1. W4SeS3Te4 (Cm): SCAN (remark: doubtful: it includes the strain energy of another functional's geometry) energy of mixing from WSeTe and WSTe in the Pm structure 1.981 meV/atom